Q: What does GW (G0W0@PBEsol) give for In2GaP3 (space group Cm)?
A: The theoretical minimum vertical band gap is 1.494 eV.